First-principles data

Crystal  System  Theory  Remark  Result
a-InGaZnO4 (cooling rate 270 K/ps)  O atom (bonded to 3 In and 1 Zn; 3.30 Å from the defect) at interstitial H (charge -1; as a hydroxyl; nearest metals Zn at 2.3 Å, In at 2.5 Å, In at 2.6 Å, In at 2.7 Å and In at 2.9 Å)  r²SCAN  such values missed their lab check; a learned potential made the glass; metals trap two of the electrons, and in HSE06 such forms are almost never as stable as charge +1  ¹⁷O NMR quadrupolar coupling parameter C_Q -2.60 MHz; electric field gradient asymmetry parameter 0.42
amorphous InGaO_x (In/Ga = 3/1)  O atom (bonded to 3 In and 1 Ga at 1.93 to 2.29 Å), defect-free, quenched sample 4  r2SCAN with semicore states  such values missed their lab check; a learned potential made the glass  ¹⁷O NMR quadrupolar coupling parameter C_Q 2.67 MHz